Simulation summary

hybrid DFT (HSE06) predicts that SrAuBi (P4/nmm) (remark: doubtful: it includes the strain energy of another functional's geometry) has an energy relative to the P-6m2 structure of 75.94 meV/atom.